Formula; Symmetry; Theory; Remark; Mixing energy relative to CaTiO3 and CaSnO3 in the R-3 structure [meV per atom]
Ca2TiSnO6; R3; HSE06; doubtful: it includes the strain energy of another functional's geometry; 26.10